First-principles data

FeAu$_{7}$ (No. 139)
functional: PBEsol
density ρ: 17.99 g/cm³
nearest-neighbor distance averaged over all atoms: 2.853 Å
cell length a: 5.705 Å
c: 8.134 Å
⟨d⟩ from the Fe site to its 12 NNs: 2.860 Å

Ga$_{5}$AlN$_{3}$Sb$_{3}$ (No. 8)
functional: PBEsol
density ρ: 6.156 g/cm³
nearest-neighbor distance averaged over all atoms: 2.208 Å
cell length a: 11.07 Å
unit cell dimension b: 3.164 Å
c: 12.18 Å
conventional unit-cell parameter β: 98.25 °

Cr4Sn (I4/m)
functional: r2SCAN
density ρ: 8.355 g/cm³
nearest-neighbor distance averaged over all atoms: 2.508 Å
cell length a: 6.597 Å
c: 2.984 Å
⟨d⟩ from the Sn site to its 14 NNs: 2.770 Å

Y$_{4}$AuAsSe$_{2}$ (No. 65)
functional: r2SCAN
density ρ: 6.639 g/cm³
nearest-neighbor distance averaged over all atoms: 2.889 Å